Simulation summary

According to HSE, orthorhombic CrCuSrS3 (Cmcm, orthorhombic) (120° spiral spin structure) has a net magnetic moment μ of 0.00 Bohr magnetons per atom.

According to r²SCAN, rhombohedral HfCo2NiO6 (R3, rhombohedral) ((0001) biaxial strain, ε∥ = +2.4%, ε⊥ = 0) has a net magnetic moment μ of 0.20 Bohr magnetons per atom.

According to LDA+U, tetragonal Al3AgPr (I4mm, tetragonal) has a net magnetic moment μ of 0.42 Bohr magnetons per atom.

At the r²SCAN level, tetragonal Ga3Co2Mn (P4/mmm, tetragonal) shows a net magnetic moment μ of 0.44 Bohr magnetons per atom.

According to r²SCAN, Sc3CoRh2Pt6 (C2/m) (-3.6% biaxial strain in the (001) plane) has a net magnetic moment μ of 0.21 Bohr magnetons per atom.

According to GGA-PBEsol, tetragonal Al4NiCo2Ru (P4/mmm, tetragonal) (ε_biax = +2.4% in the (100) plane) has a net magnetic moment μ of 0.01 Bohr magnetons per atom.

According to HSE, tetragonal InNi6Mn (P4/mmm, tetragonal) has a net magnetic moment μ of 0.88 Bohr magnetons per atom.

At the SOGGA11 level, orthorhombic HMnOI (Cmc21, orthorhombic) shows a net magnetic moment μ of 0.00 Bohr magnetons per atom.

At the GGA-PBEsol level, Ni3Co4Ag (Cm) shows a net magnetic moment μ of 1.05 Bohr magnetons per atom.

According to r²SCAN, tetragonal Al2CoIr2FeZr2 (P-4m2, tetragonal) (+1.5% uniaxial deformation along [001], cell otherwise fixed) (remark: doubtful: the cells may be in different spin or electronic states, so their differences needn't come from the stated change) has a net magnetic moment μ of 0.06 Bohr magnetons per atom.

At the LDA level, orthorhombic CoGeF4 (Pmn21, orthorhombic) shows a net magnetic moment μ of 0.50 Bohr magnetons per atom.

According to GGA-PBEsol, tetragonal Al2CoIr2VTi2 (I-4, tetragonal) has a net magnetic moment μ of 0.34 Bohr magnetons per atom.

At the GGA-PBEsol level, tetragonal Cu2AgScF8 (I-4, tetragonal) (ε_biax = +2.4% in the (001) plane) shows a net magnetic moment μ of 0.17 Bohr magnetons per atom.

According to v2-sregTM, cubic BiPu4As3 (Pm-3m, cubic) has a net magnetic moment μ of 2.49 Bohr magnetons per atom.

At the mBEEF level, corundum-type divanadium trioxide shows a net magnetic moment μ of 0.80 Bohr magnetons per atom.

According to r²SCAN, TiTaFePt (F-43m) has a net magnetic moment μ of 0.33 Bohr magnetons per atom.